DFT results

Compound	Symmetry	Case	Functional	Remark	Result
orthorhombic ordered Al₂Se₂Te₀.₅S₀.₅	No. 25	biaxially strained by +3% in the (100) plane, cell otherwise fixed	GGA-PBEsol	doubtful	harmonic average of the effective mass of holes over crystal directions 1.554 m0
orthorhombic NbScO₄	No. 65	under uniaxial strain of -1.6% in the [100] direction	LDA	-	harmonic average of the effective mass of holes over crystal directions 1.912 m0; elastic strain energy 4.390 meV per atom; uniaxial tensile stress (negative in compression) -7.517 GPa